First-principles data

Crystal; Functional; Shortest adsorbate-to-substrate O–Pt bond distance [Å]; Longest C-C bond length in the adsorbate [Å]; Intra-adsorbate C–O bond length [Å]
CH₃C(CH₃)O on Pt(111); rev-vdW-DF2; 2.18; 1.50; 1.24